ordered Mo₀.₂₅W₀.₇₅Pt (Fmm2, #42) by WC (remark: doubtful: it includes the strain energy of another functional's geometry) => energy relative to the composition-weighted average of MoPt and WPt in their Pmma forms -2.739 meV/atom